formula	symmetry	system	functional	remark	result
zinc blende BeSe	No. 216	conduction-band electrons	PBEsol on HSE06 bands	-	drift mobility at 300 K 550 cm² V⁻¹ s⁻¹; 300 K thermoelectric weighted mobility (μ_W) 390 cm² V⁻¹ s⁻¹; D(300 K) 14 cm²/s; transport lifetime τ_tr at 300 K 110 fs; percentage of resistivity due to acoustic-phonon scattering, rounded to the nearest 5 percent 20; transport effective mass at 300 K 0.35 m_0
Zn2PN3	Cmc21	holes	PBEsol on HSE06 bands	Along at least one direction, the mobility isn't converged	a-axis drift mobility (300 K) 88 cm² V⁻¹ s⁻¹; b-axis drift mobility (300 K) 83 cm² V⁻¹ s⁻¹; drift mobility along the c axis at 300 K 41 cm² V⁻¹ s⁻¹